[PBEsol] ZnCo4Hf (space group F-43m, cubic): formation energy = -0.3 eV/atom